r²SCAN gives WMoO6 [Pmc21] a theoretical band gap of 1.71 eV. PBE+U gives rock-salt MnO [Fm-3m] (remark: not the ground state) a theoretical band gap of 0.36 eV. In experiments on it, the band gap is 3.7 eV.